Simulation summary

## Ag₃Ca₃P₂As (space group P6̄2m)
DFT (PBEsol) results
remark: doubtful
Voigt–Reuss–Hill shear modulus: 45.93 GPa
isotropic Young's modulus in the Voigt–Reuss–Hill (VRH) scheme: 114.5 GPa
c11: 131.0 GPa
c12: 40.49 GPa
c13: 50.57 GPa
c33: 134.6 GPa

## Al₆Ag (space group C2/m), lead replacing aluminum (Pb_Al) (next to 2 Ag and 10 Al), doped with 8.33% lead
DFT (PBEsol) results
near-Fermi-level density of states (DOS, window half-width ≈ 0.4 eV): 0.360 states/eV per atom

## AlGaTi₂ (space group Pmmm), neutral missing gallium atom (v_Ga), 32-atom cell, μi = μi(pure element)
PET-MAD-S 1.6 (machine-learned potential) results
E_form: 2.93 eV

## HfTiCN(112̄0) (space group R3m), film thickness 6.3 Å
r2SCAN meta-GGA results
work function Φ: 3.31 eV

## Cd3SSeTe (space group Cm)
DFT (PBE) results
remark: without LO-TO splitting
highest-frequency Γ mode without LO–TO splitting: 249 cm^-1

## rock salt nickel(II) oxide(110), film thickness 7.3 Å
DFT (PBEsol) results
remark: doubtful: the cells may be in different spin or electronic states, so their differences needn't come from the stated change
surface formation energy: 0.95 J/m2

## ZnMgO₂(112̄0) (space group P3m1), film thickness 4.9 Å
DFT (PBEsol) results
nearest-neighbor distance averaged over all atoms: 1.908 angstrom
distance between the top and bottom atomic planes of the slab: 3.297 angstrom
shortest nearest-neighbor distance: 1.867 angstrom

## Al₃PAsSb (space group P3m1), silicon replacing aluminum (Si_Al) (next to 3 As and 1 Sb), doped with 8.33% silicon
DFT-LDA results
calculated energy gap between occupied and unoccupied states: 0.000 eV

## Si₃C₂Sn (space group Cmc2₁)
r2SCAN meta-GGA results
formation energy: 0.35 eV per atom

## cubic strontium fluoride (space group Fm3̄m), neutral missing strontium atom (v_Sr), in the fluorine-rich limit, using a cell of 24 atoms
DFT-LDA results
remark: doubtful: it includes the strain energy of another functional's geometry
E_form: 2.17 eV

## GaAlN₂(100) (space group P4̄m2), film thickness 7.9 Å
DFT (PBE) results
remark: doubtful: it includes the strain energy of another functional's geometry
surface formation energy: 2.01 J/m2

## NaLiAl2O4 (space group C2/m)
DFT (PBEsol) results
average volume per atom: 8.9 Å3/atom

## YCaPS (space group Pmmm), at a (100) biaxial strain of -1.6%, indices referred to the ordered structure's axes
DFT (PBEsol) results
near-Fermi-level density of states (DOS, window half-width ≈ 0.4 eV): 0.050 states/eV per atom

## P, Sb substituting for P in a sheet, 12.5% Sb
HSE06@PBE results
calculated max. energy gap near EF: 2.373 eV
calculated energy gap between occupied and unoccupied states: 2.373 eV

## Mg₂CaSb₂, (0001) surface slab, ≈8-Å-thick layer
HSE06@PBE results
ionisation energy: 4.32 eV

## MoWN₂ (space group P3m1), neutral missing nitrogen atom (v_N) (site 4 of 4), biaxially strained by -2% in the (0001) plane, cell of 32 atoms
PW91 results
near-Fermi-level density of states (DOS, window half-width ≈ 0.4 eV): 0.380 states/eV per atom

## lutetium oxyfluoride(0001) (space group R3̄m), film thickness 6.2 Å
PBEsol+D3(BJ) results
ionisation energy: 6.45 eV

## MoWS₄, two-dimensional structure
DFT (PBEsol) results
nearest-neighbor distance averaged over all atoms: 2.394 angstrom
thickness d from the bottommost to the topmost atom: 3.127 angstrom
length of lattice vector a: 3.145 angstrom
lattice constant b: 5.447 angstrom
average distance d_avg from S to the 3 nearest atoms: 2.396 angstrom

## Al₄P₂AsSb (space group R3m)
PET-MAD-S 1.6 (machine-learned potential) results
wavenumber of the lowest-lying optical phonon at the Brillouin zone centre (negative if imaginary): 54.12 cm^-1

## GeSi₂ (space group P3̄m1)
DFT (PBE) results
calculated E_gap: 0.56 eV

## WTaN₂(112̄0) (space group P6̄m2), film thickness 7.3 Å
DFT (PBE) results
work function Φ: 4.53 eV

## In₅P₃As₂(112̄0) (space group R3m), film thickness 4.3 Å
PET-MAD-S 1.6 (machine-learned potential) results
surface formation energy: 0.55 J/m2

## Cd3ZnS4 (space group P-43m)
DFT (PBEsol) results
length of lattice vector a: 5.705 angstrom

## Al₂RhRu (space group Pm), neutral missing rhodium atom (v_Rh) (site 1 of 3), 24-atom cell, μi = μi(pure element)
PET-MAD-S 1.6 (machine-learned potential) results
E_form: 2.75 eV